| crystal | space group | system | functional | remark | result |
|---|---|---|---|---|---|
| Sr4Zn2As2BiSb | Cm | - | WC | doubtful: the gap is so narrow that the bands may be inverted | m_e* 0.49 m₀ |
| PtAg15 | P-6m2 | neutral Ag vacancy defect (site 1 of 5), supercell size: 32 atoms, chemical potential limit: Ag-rich | PET-MAD-S 1.6 (machine-learned potential) | - | formation energy E_f 0.81 eV |
| WMoSSe3 | P2/m | - | MACE-MPA-0+D3(BJ) (machine-learned potential) | - | bulk elastic modulus 49 GPa |
| CaGa2As2O7 | R32 | F substituting for O (2-fold site), 1 out of 21 | r²SCAN+rVV10 | - | total spin magnetic moment of the cell 1 μ_B; largest single-site spin moment (m_max) 0.043 μ_B |
| InCoTiSe3 | P2_1/m | - | HISS | - | largest single-site spin moment (m_max) 1.941 μ_B |
| (010) Ca2CuGe2 surface | C2/m | 6.5 Å slab | HSE06 | - | E_vac − E_F 3.61 eV |
| ordered MoS0.6Se1.4 | Cm | 2D form, 2 monolayers | HSE06+D3(BJ) | - | m_e* 0.44 m₀ |
| Ca2CdAs2 | Cmc2_1 | neutral Ca vacancy defect (5-fold site), 30-site supercell, all Δμ = 0 relative to the elemental phases | mBEEF | doubtful: it includes the strain energy of another functional's geometry | formation energy E_f 4.26 eV |
| (11-20) Ge2HfTiO6 surface | R3m | 5.6 Å slab | PBEsol | - | computed E_gap 2.89 eV |
| CsLi2Sb | Pmmn | neutral Sb vacancy, 32-atom cell | DD-RSH-CAM | - | computed largest energy gap near the Fermi level 0.615 eV; total spin magnetic moment of the cell 1 μ_B; largest single-site spin moment (m_max) 0.012 μ_B |
| InGa3Al2P6 | C222 | B substituting for Al, 1 in 4 | TPSSh | - | computed largest energy gap near the Fermi level 1.907 eV; computed highest occupied to lowest unoccupied eigenvalue gap 1.907 eV |
| TlAsS2 | P-1 | sheet, 2 layers | SG4 | - | E_vac − E_VBM 4.69 eV |
| TiFeCoSn | F-43m | (110) surface, 4.2 Å film | r²SCAN+rVV10 | doubtful | DOS within ~0.2 eV of E_F 0.824 states/eV per atom; spin polarization around the Fermi energy -32.28 %; largest single-site spin moment (m_max) 2.709 μ_B |
| ZrPdAs | P31m | neutral antisite Pd on the Zr sublattice, 27-site supercell, all Δμ = 0 relative to the elemental phases | HSE06 | doubtful: it includes the strain energy of another functional's geometry | formation energy E_f 0.84 eV |
| Ti4Co7Ge6 | Im-3m | W substituting for Ti, 1 in 8 | PBEsol+DMFT | - | largest long-lived d-shell local moment in the paramagnetic state 0.285 μ_B; maximum equal-time d-shell moment 1.620 μ_B |
| A15 Mo3Sn | - | Pb substituting for Sn, 1 out of 8 | r²SCAN | - | DOS within ~0.4 eV of E_F 0.560 states/eV per atom |